Calculated properties

1. alpha-Zr: DFT (r2SCAN) mean E_vac for a set of vacancies 2.31 eV
2. Ni₉TaSb₂ in P4/mmm: DFT (r2SCAN) mean E_vac for a set of vacancies 0.60 eV
3. Al₅Cu₂Hf in I4/mmm: DFT (r2SCAN) mean E_vac for a set of vacancies -0.03 eV
4. Nb2BeSi in Amm2: DFT (r2SCAN) mean E_vac for a set of vacancies 3.15 eV
5. CaPtSi3 in I4mm: DFT (r2SCAN) mean E_vac for a set of vacancies 1.40 eV
6. NbCoBe in Imma: DFT (PBEsol) mean E_vac for a set of vacancies 2.06 eV
7. AlZr₂Si in Amm2: DFT (r2SCAN) mean E_vac for a set of vacancies 2.70 eV
8. PbZr₃O in Cmcm: DFT (r2SCAN) mean E_vac for a set of vacancies 0.49 eV
9. ScZr2In in I4/mmm: DFT (r2SCAN) mean E_vac for a set of vacancies 2.34 eV
10. Pt₃FeSb₈ in P2/m: DFT (r2SCAN) mean E_vac for a set of vacancies 2.17 eV
11. hexagonal VSi₂: DFT (PBEsol) mean E_vac for a set of vacancies 2.18 eV
12. AlCo₄Ge₃ in R3: DFT (PBEsol) mean E_vac for a set of vacancies 1.09 eV
13. Co₅Mn₆Ge in Imm2: DFT (r2SCAN) mean E_vac for a set of vacancies 1.55 eV
14. rock salt NdSb: r2SCAN+rVV10 mean E_vac for a set of vacancies 3.23 eV
15. AlFe₂Dy in P3̄m1: DFT (r2SCAN) mean E_vac for a set of vacancies 1.65 eV
16. Ta₃Ge₂ in P4/mbm: DFT (PBEsol) mean E_vac for a set of vacancies 0.73 eV
17. Pd13Ge2 in P-1: DFT (r2SCAN) mean E_vac for a set of vacancies 0.56 eV
18. NiCoSi₃ in P6₃mc: DFT (r2SCAN) mean E_vac for a set of vacancies 1.86 eV
19. ε-FeSi in P213: DFT (r2SCAN) mean E_vac for a set of vacancies 1.40 eV
20. TiCo₂Si in Fm3̄m: DFT (r2SCAN) mean E_vac for a set of vacancies 1.39 eV
21. Ni₈FeLaGe₄ in I4/mcm: DFT (r2SCAN) mean E_vac for a set of vacancies 0.98 eV
22. Mg₄YBa₃ in P4/mmm: DFT (r2SCAN) mean E_vac for a set of vacancies 0.68 eV
23. Ir₂Mn₅ in C2/m: DFT (r2SCAN) mean E_vac for a set of vacancies 1.88 eV
24. Mg6Rh in Cmcm: DFT (r2SCAN) mean E_vac for a set of vacancies 0.97 eV